Computed values

Crystal; Space group; Case; Theory; Remark; Result
(110)-oriented Pd5Zr3 surface; #123; 12.2 Å slab; PET-MAD-S 1.6 (machine-learned potential); -; surface energy σ 1.57 J/m^2
(10-10)-oriented Ga2VZr6 surface; #189; 13.0 Å slab; r2SCAN; -; D(E) averaged from about 0.2 eV below to about 0.2 eV above EF 0.938 states/eV per atom
(11-20)-oriented Cd2S2Se3Zn3 surface; #160; 4.0 Å slab; HISS; -; electron affinity χ 3.22 eV
(001)-oriented CoPd2 surface; #139; 16.6 Å slab; SOGGA; -; "D(E) averaged from about 0.2 eV below to about 0.2 eV above EF 1.087 states/eV per atom; degree of spin polarisation around EF -67.17 %; max. atomic spin moment ms 2.068 μB"
Al2AsGaIn3N3P2; #1; -; r2SCAN; -; "D(E) averaged from about 0.4 eV below to about 0.4 eV above EF 0.147 states/eV per atom; alloy formation enthalpy from the R3 parent compounds Ga4Al2N3AsP2 and In4Al2N3AsP2 -22.19 meV atom⁻¹"
(010)-oriented MoPRh surface; #62; 7.8 Å slab; HSE06; -; electron work function 4.75 eV
Ga5AlN3Sb3; Cm; (010) surface, 11.1 Å film; HSE06; -; valence band maximum below the vacuum level 5.06 eV
Ge12Mg11O36Pb; #5; -; optB88-vdW; -; "calculated largest energy gap near the Fermi level 1.823 eV; calculated gap between the highest occupied and lowest unoccupied levels 1.823 eV"
Ge2HfNbPt2; #31; -; MACE-MPA-0 (machine-learned potential); -; "transverse sound velocity vt of the polycrystalline aggregate 2.324 km s⁻¹; elastic Debye temperature θD 305.3 K"
NaLi5Te2F2; I4/mmm; -; WC; -; cell volume per atom 15.8 Å3/atom
Al4Ir2RhTi; #166; Ga at the Al position (Ga_Al) (8-fold site), 1 in every 16 substituted; r2SCAN; not the ground state; "D(E) averaged from about 0.4 eV below to about 0.4 eV above EF 0.448 states/eV per atom; degree of spin polarisation around EF 56.76 %; net spin magnetization integrated over the cell 7.181 μB; max. atomic spin moment ms 1.179 μB"
RbMg4Sb3; P4/mmm; neutral Mg vacancy, 32-atom cell, from the pure elements; PBEsol+D3(BJ); -; E_form 2.18 eV
Fe8Hf2TaZr; #156; Y at the Hf position (Y_Hf) (next to 12 Fe, 3 Hf and 1 Ta), x_Y = 25%; MVS; -; "D(E) averaged from about 0.4 eV below to about 0.4 eV above EF 0.545 states/eV per atom; degree of spin polarisation around EF 14.39 %; net spin magnetization integrated over the cell 31.41 μB; max. atomic spin moment ms 2.658 μB"
AlAsGa2N2; #6; neutral native As interstitial (As_i), 24-site supercell, all Δμ = 0 relative to the elemental phases; HSE06; doubtful: it includes the strain energy of another functional's geometry; E_form 5.18 eV
AgAu2Nb; #160; -; MACE-MPA-0 (machine-learned potential); -; "shear modulus (VRH average) 22.94 GPa; Young's modulus (Voigt–Reuss–Hill average) 64.84 GPa; C11 147.7 GPa; C12 124.5 GPa; C13 94.80 GPa; C33 198.6 GPa"
Sc2MnS4; I41/amd; In substituting for Sc, 1 in 8; r2SCAN; not the ground state; "net spin magnetization integrated over the cell 20 μB; max. atomic spin moment ms 4.365 μB"
InGaAl2P4; I-42m; -; PBEsol; -; "calculated largest energy gap near the Fermi level 1.531 eV; calculated gap between the highest occupied and lowest unoccupied levels 1.531 eV"
CHf3Sb; #63; -; HSE06; -; D(E) averaged from about 0.2 eV below to about 0.2 eV above EF 0.327 states/eV per atom
K2Se4SrZn2; #12; -; SevenNet-0+D3(BJ) (machine-learned potential); -; E_form -1.22 eV atom⁻¹
MnPd8V2; #12; -; r²SCAN+rVV10; doubtful: it includes the strain energy of another functional's geometry; E_form -0.29 eV atom⁻¹
Ag2Ge2LaSr; #164; neutral C interstitial (C_i), 24-site supercell, all Δμ = 0 relative to the elemental phases; TM; doubtful: it includes the strain energy of another functional's geometry; E_form 1.74 eV
Al5Nb3; #123; -; PBEsol; -; D(E) averaged from about 0.4 eV below to about 0.4 eV above EF 0.451 states/eV per atom
(100)-oriented Al2InZn2 surface; #139; 4.0 Å slab; BEEF-vdW; doubtful; D(E) averaged from about 0.2 eV below to about 0.2 eV above EF 0.738 states/eV per atom
VW3Cr4; P4/mmm; (110) surface, 6.3 Å film; HSE06; -; D(E) averaged from about 0.2 eV below to about 0.2 eV above EF 0.707 states/eV per atom
BaSO4; Pnma; (100) surface, 13.3 Å film; HSE06; doubtful; electron affinity χ 0.56 eV
(110)-oriented PdSc surface; #63; 9.4 Å slab; HSE06; -; D(E) averaged from about 0.2 eV below to about 0.2 eV above EF 0.631 states/eV per atom
In2S4Zn; -; Cd at the In position (Cd_In) (4-fold site) in a sheet, 1 in every 8 substituted; HSE06; -; calculated gap between the highest occupied and lowest unoccupied levels 0.000 eV
GaGeLaRh2; #107; Sn at the Ga position (Sn_Ga), 1 in every 5 substituted; PBEsol; -; D(E) averaged from about 0.4 eV below to about 0.4 eV above EF 0.503 states/eV per atom
FeB-type HfSi; Pnma; (001) surface, 5.2 Å film; PBEsol; -; surface energy σ 2.55 J/m^2
α′-Ag3In; -; Ge at the Ag position (Ge_Ag), 1 in every 24 substituted; HSE06; doubtful; substitution energy E_sub 0.64 eV
P; #38; neutral vacancy (V_P) (site 4 of 4), 24-atom supercell; LDA; -; "net spin magnetization integrated over the cell 0.908 μB; max. atomic spin moment ms 0.413 μB"
MgScAu2; Fm-3m; (110) surface, 7.0 Å film; r²SCAN+SOC; -; electron work function 3.75 eV